Compound & System & Functional & Remark & Core-level Si 2p3/2 binding energy (from the vacuum level of the adsorbate-free surface, calibrated to one measured line) [eV] & Core-level Si 2p3/2 binding-energy shift (relative to the substrate's own line) [eV] \\
\hline
Cl/Si(100)-(2×1) (1 ML, one Cl per dimer atom) & surface Si atom (bonded to 3 Si, and to C of the adsorbate; 1.9 Å below the adsorbate-free surface's top heavy atom) beside reacted ZnMe2 (split into CH3ClZn (with Cl from the slab, with no bond to the surface) and CH3 (on Si)), coverage 0.85 per nm² & PBEsol ΔSCF on r2SCAN+rVV10 geometries & its lab check passed, but had no case like this; other products may be lower & 105.14 & 0.13 \\